LDA run on CdHg3ZnTe5 (R3m) finished: V/N = 32 Å^3/atom
PBEsol run on MoFe3 (P63/mmc) finished: density ρ = 9.780 g/cm3, mean nearest-neighbour distance = 2.458 Å, unit cell dimension a = 5.053 Å, unit cell dimension c = 4.047 Å, average nearest-neighbor distance at the 12-coordinate Fe site = 2.506 Å
r2SCAN+rVV10 run on Nb2MoRu (P4/mmm) (remark: doubtful) finished: average Fermi velocity = 4.181 10⁵ m/s
MACE-MPA-0 (machine-learned potential) run on IrAlO4 (I4_1md), uniaxially strained by -1% along [110] finished: E(ε) − E(0) = 0.326 meV atom⁻¹, uniaxial stress (+ tensile, − compressive) = -1.050 GPa
r2SCAN run on Fe3Pt2 (P-3m1), fixed Fe3Ni2 cell finished: net magnetic moment μ = 2.0 μ_B/atom
rev-vdW-DF2 run on PbFBr (C2/m) finished: me* = 0.66 m0
PBEsol run on Pd5Pt (P-62m), on the lattice of Pd5Ni finished: B0 = 272 GPa
PBEsol+SOC run on NpFe2Si2 (I4/mmm), +1.5% biaxial strain in the (001) plane (remark: doubtful) finished: calculated band gap = 0.0 eV
B1WC run on CsCuF6 (R-3) finished: calculated band gap = 2.5 eV
rSCAN run on SrCa2NP (P4/mmm) finished: calculated direct band gap = 0.644 eV
r2SCAN run on SrGe5Te6 (C2/m), fixed SrSn5Te6 cell finished: calculated direct band gap = 0.880 eV
HSE06 run on CoNi4Au3 (Cmmm) (remark: doubtful: the cell isn't fully relaxed) finished: density of states within about 0.2 eV of the Fermi energy = 0.290 states/eV per atom, electron spin polarization in an energy window around EF = -23.70 %, maximum atom-resolved spin moment = 2.015 Bohr magnetons
LDA run on Mn4GaAl3 (Pmmm), spins ferromagnetic finished: net magnetic moment μ = 1.2 μ_B/atom
rev-vdW-DF2 run on Ge3SeTe2 (P3m1) finished: Debye temperature ΘD from the average sound velocity = 237.7 K
HSE06 run on Pt5PbGe (P4/mmm) finished: B0 = 199 GPa
SevenNet-0 (machine-learned potential) run on UFe2Ge2 (I4/mmm) finished: V/N = 16 Å^3/atom